antipolar orthorhombic (Pbca) ZrO2 doped with 3.12 cat.% Si, stress-free, one quasi-random Zr31SiO64 cell by DFT-LDA (remark: not checked against measurements) -> energy difference from the polar Pca2_1 phase, E − E(Pca2_1) -1.2 meV per formula unit
Te-doped tetragonal ZrO2 (P42/nmc) with 3.12% of the cation sites substituted, stress-free, one quasi-random Zr31TeO64 cell by HSE06 on r²SCAN+rVV10 geometries (remark: the same calculation in r2SCAN+rVV10 missed its lab check) -> energy difference from the polar Pca2_1 phase, E − E(Pca2_1) 42.1 meV per formula unit
tetragonal (P42/nmc) HfO2 with Al on 12.5% of the cation sites, Ge on 6.25% of the cation sites and compensating vacancies on 3.12% of the O sites, stress-free, one quasi-random Hf26Al4Ge2O62 cell by r2SCAN meta-GGA (remark: the same calculation in r2SCAN+rVV10 missed its lab check; the polar phase is strongly distorted; the tetragonal cell is distorted, and is tetragonal only on average) -> energy difference from the polar Pca2_1 phase, E − E(Pca2_1) -75.8 meV per formula unit
La-doped m-ZrO2 (P21/c, 12.5% cation substitution, charge-compensating vacancies at 3.12% of O sites, dopants sequentially filling neighboring cation planes normal to the polar-phase b axis), stress-free, Zr28La4O62 cell by DFT-LDA (remark: not checked against measurements) -> energy difference from the polar Pca2_1 phase, E − E(Pca2_1) -2.5 meV per formula unit
P21/c monoclinic Hf0.5Zr0.5O2 with 6.25% Al and 6.25% Ga cation-site substitution and 3.12% compensating O-site vacancies, stress-free, one quasi-random Hf14Zr14Al2Ga2O62 cell by r2SCAN meta-GGA (remark: not checked against measurements; the polar phase is strongly distorted) -> energy difference from the polar Pca2_1 phase, E − E(Pca2_1) -51.1 meV per formula unit
tetragonal (P42/nmc) phase of ZrO2 doped with Zn on 6.25% of cation sites, with 3.12% of the O sites vacant for charge compensation, stress-free, one quasi-random Zr30Zn2O62 cell by r2SCAN meta-GGA (remark: the same calculation in r2SCAN+rVV10 missed its lab check) -> energy difference from the polar Pca2_1 phase, E − E(Pca2_1) -11.9 meV per formula unit
non-polar orthorhombic (Pbcn) HfO2 with Sn on 6.25% of the cation sites and uncompensated vacancies on 1.56% of the O sites, stress-free, one quasi-random Hf30Sn2O63 cell by DFT (PBEsol) (remark: not checked against measurements) -> energy difference from the polar Pca2_1 phase, E − E(Pca2_1) 53.4 meV per formula unit
tetragonal (P42/nmc) Hf0.25Zr0.75O2 with Ce on 3.12% of the cation sites, stress-free, one quasi-random Zr24Hf7CeO64 cell by r2SCAN meta-GGA (remark: the same calculation in r2SCAN+rVV10 missed its lab check) -> energy difference from the polar Pca2_1 phase, E − E(Pca2_1) 36.3 meV per formula unit
Sr-doped m-ZrO2 (P21/c, 6.25% cation substitution, charge-compensating vacancies at 3.12% of O sites, dopants sequentially filling neighboring cation planes normal to the polar-phase b axis), stress-free, Zr30Sr2O62 cell by r²SCAN+rVV10 (remark: not checked against measurements) -> energy difference from the polar Pca2_1 phase, E − E(Pca2_1) -7.9 meV per formula unit
Cd-doped orthorhombic Pbcn HfO2 with 6.25% of cation sites doped and charge-compensating O vacancies on 3.12% of O sites, stress-free, one quasi-random Hf30Cd2O62 cell by r²SCAN+rVV10 (remark: not checked against measurements) -> energy difference from the polar Pca2_1 phase, E − E(Pca2_1) 117.1 meV per formula unit
Hf0.5Zr0.5O2 + 6.25 at.% Y + 6.25 at.% Ta (cation basis), orthorhombic Pbca, antipolar, stress-free, one quasi-random Hf14Zr14Y2Ta2O64 cell by DFT (PBEsol) (remark: not checked against measurements) -> energy difference from the polar Pca2_1 phase, E − E(Pca2_1) -13.9 meV per formula unit
ZrO2 + 3.12 at.% Gd + 3.12 at.% Nb (cation basis), orthorhombic Pbca, antipolar, stress-free, one quasi-random Zr30GdNbO64 cell by DFT-LDA (remark: not checked against measurements) -> energy difference from the polar Pca2_1 phase, E − E(Pca2_1) -13.8 meV per formula unit
tetragonal (P42/nmc) phase of ZrO2 doped with Be on 9.38% of cation sites, with 4.69% of the O sites vacant for charge compensation, stress-free, one quasi-random Zr29Be3O61 cell by DFT-LDA (remark: the same calculation in r2SCAN+rVV10 missed its lab check; a more distorted form of the stress-free polar phase is lower; the tetragonal cell is distorted, and is tetragonal only on average) -> energy difference from the polar Pca2_1 phase, E − E(Pca2_1) -114.3 meV per formula unit
monoclinic (P21/c) Hf0.5Zr0.5O2 with Sn on 6.25% of the cation sites and uncompensated vacancies on 1.56% of the O sites, stress-free, one quasi-random Hf15Zr15Sn2O63 cell by DFT (PBEsol) (remark: not checked against measurements) -> energy difference from the polar Pca2_1 phase, E − E(Pca2_1) -41.4 meV per formula unit
Ti-doped Pbcn HfO2 (12.5 cat.% Ti), stress-free, one quasi-random Hf28Ti4O64 cell by HSE06 on r²SCAN+rVV10 geometries (remark: not checked against measurements) -> energy difference from the polar Pca2_1 phase, E − E(Pca2_1) -45.3 meV per formula unit
tetragonal (P42/nmc) phase of HfO2 doped with Ni on 6.25% of cation sites, with 3.12% of the O sites vacant for charge compensation, stress-free, one quasi-random Hf30Ni2O62 cell by HSE06 on r²SCAN+rVV10 geometries (remark: the same calculation in r2SCAN+rVV10 missed its lab check; the tetragonal cell is distorted, and is tetragonal only on average) -> energy difference from the polar Pca2_1 phase, E − E(Pca2_1) 12.3 meV per formula unit
Ce-doped tetragonal ZrO2 (P42/nmc) with 6.25% of the cation sites substituted, stress-free, one quasi-random Zr30Ce2O64 cell by DFT-LDA (remark: the same calculation in r2SCAN+rVV10 missed its lab check) -> energy difference from the polar Pca2_1 phase, E − E(Pca2_1) -3.9 meV per formula unit
P21/c ZrO2 with 6.25% of the cations replaced by Lu and 6.25% by Ta, stress-free, one quasi-random Zr28Lu2Ta2O64 cell by DFT-LDA (remark: not checked against measurements) -> energy difference from the polar Pca2_1 phase, E − E(Pca2_1) -37.0 meV per formula unit
antipolar orthorhombic (Pbca) ZrO2 with Mo on 12.5% of the cation sites and compensating vacancies on 6.25% of the cation sites, stress-free, one quasi-random Zr26Mo4O64 cell by r²SCAN+rVV10 (remark: not checked against measurements) -> energy difference from the polar Pca2_1 phase, E − E(Pca2_1) 17.5 meV per formula unit
antipolar orthorhombic (Pbca) Hf0.5Zr0.5O2 with Gd on 6.25% of the cation sites and Ta on 6.25% of the cation sites, stress-free, one quasi-random Hf14Zr14Gd2Ta2O64 cell by DFT (PBEsol) (remark: not checked against measurements) -> energy difference from the polar Pca2_1 phase, E − E(Pca2_1) -14.1 meV per formula unit
baddeleyite-type (P21/c) HfO2 with 12.5% Ta substitution and 3.12% charge-compensating vacancies, both as a share of cation sites, stress-free, one quasi-random Hf27Ta4O64 cell by DFT (PBEsol) (remark: not checked against measurements) -> energy difference from the polar Pca2_1 phase, E − E(Pca2_1) -65.9 meV per formula unit
tetragonal (P42/nmc) phase of HfO2 doped with Yb on 6.25% of cation sites, with 1.56% of the O sites vacant for charge compensation, stress-free, one quasi-random Hf30Yb2O63 cell by r2SCAN meta-GGA (remark: the same calculation in r2SCAN+rVV10 missed its lab check; the tetragonal cell has distorted in this method) -> energy difference from the polar Pca2_1 phase, E − E(Pca2_1) 45.3 meV per formula unit
Cd:ZrO2 in the antipolar Pbca phase, 6.25 cation% Cd, with compensating V_O on 3.12% of O sites, stress-free, one quasi-random Zr30Cd2O62 cell by DFT-LDA (remark: not checked against measurements) -> energy difference from the polar Pca2_1 phase, E − E(Pca2_1) -14.7 meV per formula unit
Ce-doped tetragonal Hf0.5Zr0.5O2 (P42/nmc) with 6.25% of the cation sites substituted, stress-free, one quasi-random Hf15Zr15Ce2O64 cell by DFT (PBEsol) (remark: the same calculation in r2SCAN+rVV10 missed its lab check) -> energy difference from the polar Pca2_1 phase, E − E(Pca2_1) 37.5 meV per formula unit